Simulation summary

PBEsol run on V4FeGe3 (C2/c), Co substituting for Fe, 1 in 4 finished: substitution energy E_sub = 0.10 eV
optPBE-vdW run on ordered Mg₀.₅Cd₀.₂₅Zn₀.₂₅O (Cm, monoclinic), (010) slab, 8.3-Å-thick slab finished: electron affinity (EA) = 4.15 eV
PBEsol run on Cr₃Ni (Pm3̄n, cubic), zinc atom occupying a nickel lattice site, 1 out of 8 finished: D(E) averaged from about 0.4 eV below to about 0.4 eV above EF = 1.305 states/eV per atom
CAM-B3LYP run on 6H-zinc sulfide, germanium atom occupying a zinc lattice site (site 2 of 3), 1 out of 18 finished: calculated width of the largest electronic gap close to EF = 4.729 eV, calculated gap between the highest occupied and lowest unoccupied levels = 4.729 eV; vs measured: undoped ZnS (6H, P63mc): band gap = 3.84 eV
PBE0 run on Ca₂SnTe₃ (Immm, orthorhombic) finished: B0 = 41 GPa
PBEsol run on Sc₄Al₃N₇ (Cm, monoclinic), neutral vacant scandium site (site 2 of 4), supercell of 42 atoms (remark: doubtful) finished: total magnetic moment per cell = 0.274 μ_B, maximum atom-resolved spin moment = 0.039 μ_B
r2SCAN+D4 run on AuCuIn4 (P4/mmm), (101) surface, 14.8 Å film finished: surface energy = 0.86 J/m²
r2SCAN run on Ag₂Cu (P3̄m1, trigonal), lead atom occupying a silver lattice site (site 2 of 3), 1 out of 24 finished: D(E) averaged from about 0.4 eV below to about 0.4 eV above EF = 0.276 states/eV per atom
LDA run on double perovskite NaBa₂O₆I finished: average volume per atom = 13.8 Å³/atom
PBEsol+DMFT run on LiCaCoH₆, (110) slab, approximately 9 Å thick finished: maximum long-time d-shell magnetic moment in the paramagnetic phase = 0.036 μ_B, maximum equal-time d-shell moment = 1.188 μ_B
HSE06 run on ordered Mg₀.₂₅Hg₀.₅Zn₀.₂₅S (R3m, rhombohedral), (112̄0) slab, 8.0-Å-thick slab finished: surface energy = 0.31 J/m²
r2SCAN run on dicalcium aluminate (Ima2, orthorhombic), mercury atom occupying an aluminum lattice site (4-fold site), 1 out of 8 finished: unit-cell parameter a = 14.98 Å, length of lattice vector b = 5.337 Å, length of lattice vector c = 5.206 Å, mean dopant–neighbour distance over the 4 closest atoms = 2.195 Å, per-atom volume change ΔV/V0 = 2.531 %
HSE06 run on InGa₄Al₂P₇ (R3m, rhombohedral), neutral vacant phosphorus site (site 1 of 7), supercell of 42 atoms (remark: doubtful) finished: total magnetic moment per cell = 1 μ_B
SevenNet-0 (machine-learned potential) run on Sr₄CaAl₉ (R3̄m, rhombohedral) finished: B0 = 44 GPa
SevenNet-0 (machine-learned potential) run on Ta3GaC (Cmcm), Mo substituting for Ta (15-fold site), 1 in 18 finished: substitution energy E_sub = 0.41 eV
PBEsol+D3(BJ) run on Zn₃S₂Te (R3m, rhombohedral), magnesium atom occupying a zinc lattice site (next to 3 S and 1 Te), 1 out of 12 finished: substitution energy E_sub = -1.50 eV